First-principles data

With DFT (r2SCAN), we obtain for He_i in ZnCO3 [No. 152] a He binding energy (one added atom) of -0.65 eV, a relaxation volume Ω_rel of an interstitial helium atom of 20.1 Å3 and a change in total magnetization of the cell upon insertion of one He atom of 0.00 μB.